## Zn2PdIrS5 in P21
r2SCAN+rVV10 results
net magnetization: 0.00 μB/atom